Computed values

monoclinic Hf₄Te₃Se₅ (Pm) | Boltzmann transport at a constant relaxation time (r2SCAN's bands fitted to HSE06's, with spin-orbit coupling) | inertial (conductivity) effective mass at 300 K with 10²⁰ holes/cm³ 0.26 m0 | constant-relaxation-time thermoelectric power for 10²⁰ holes/cm³ at 300 K 64 μV/K | best-to-worst-axis S²σ ratio at 300 K, at the electron concentration that maximises the best-axis S²σ 44.1 | p-type power factor anisotropy at 300 K (best-axis peak over worst-axis value at the same doping) 221.0 | Nv*K* for electrons (n = 10²⁰ cm⁻³, T = 300 K) 3.4 | complexity factor (p-type, 10²⁰ carriers/cm³, 300 K) 2.5